[hybrid DFT (HSE06)] 4H-SiC, interstitial H (H(i)) (remark: shallow levels aren't counted): maximum stable charge = 1 e, lowest charge at which the defect is stable = -1 e